First-principles data

Within rMS-RPBEl, Mg substituting for Li (4-fold site) in K2Li3I5 in C2/m (1 in 9) (remark: doubtful: it includes the strain energy of another functional's geometry) is found to have a substitution energy of 2.37 eV. tetragonal Sc₄Zn in I4/mmm was studied in rev-vdW-DF2 (remark: doubtful: it includes the strain energy of another functional's geometry), where its formation energy equals -0.13 eV/atom. Within optB86b-vdW, a Cd_Ga center in orthorhombic Mg₆ZnGa in Amm2 (on 1 of 8 sublattice sites) (remark: doubtful: it includes the strain energy of another functional's geometry) is found to have a substitution energy of -0.04 eV. rhombohedral Sc₄HfAl₂ in R-3m was studied in HSE06 (remark: doubtful: it includes the strain energy of another functional's geometry), where its formation energy equals -0.26 eV/atom. ScZr3Cu4 in P4/mmm was studied in SevenNet-0 (machine-learned potential), where its shear modulus (Hill average) equals 17.45 GPa, its Young's modulus (Hill average) equals 49.75 GPa, its elastic constant C11 equals 119.8 GPa, its elastic constant C12 equals 106.5 GPa, its elastic constant C13 equals 106.8 GPa and its elastic constant C33 equals 120.9 GPa. trigonal Cd₃STe₂(11-20) in P3m1 (11.1 Å thick film) was studied in r2SCAN+D3(BJ)-ATM, where its ionization potential equals 5.63 eV. Within HSE06, orthorhombic ScNiGa₂(010) in Cmcm (4.7 Å thick film) (remark: doubtful: it includes the strain energy of another functional's geometry) is found to have a surface energy of 1.52 J/m2. Within HSE06, the (100) surface of Hg2ZnSTe2 in I-4m2 (10.9 Å film) is found to have an electron affinity of 4.21 eV. monoclinic zinc tungsten oxide in P2/c was studied in r2SCAN, where its calculated widest gap near the Fermi level equals 3.295 eV and its calculated gap between filled and empty levels equals 3.295 eV. A Pd_Y⁰ center in tetragonal Y₂PdGe₂ in P4/mbm (calculated in a cell of 30 atoms) was studied in HSEsol, where its density of states within about 0.4 eV of the Fermi level equals 0.432 states/eV per atom. Within rVV10, an ultrathin sheet of monoclinic Nb₂Sn₃S₁₀ in C2/m (2 ML) is found to have a calculated band gap of 0.38 eV. Within N12, a Ni_Zn center in monoclinic La₃Pt₄Zn₄ in C2/m (on 1 of 12 sublattice sites) is found to have a density of states within about 0.4 eV of the Fermi level of 0.545 states/eV per atom.